Calculated properties

## amorphous Ga-Zn-O with Ga:Zn = 5:1, Ga atom (bonded to 4 O at 1.83 to 1.86 Å), defect-free, melt-quenched sample 3
r2SCAN with semicore states results
remark: such values missed their lab check; a learned potential made the glass
quadrupole coupling C_Q of ⁷¹Ga: 4.1 MHz